formula; symmetry; system; functional; result
Bi2Sb2Se3Te3; Cm; +2.25% shear strain between [001] and [010]; PET-OMAD-S+D3(BJ) (machine-learned potential); "strain energy 1.026 meV per atom; τ 0.523 GPa"
Ce1 Co1 Fe1 Ge2; #119; -; GGA-PBEsol; formation enthalpy -0.57 eV/atom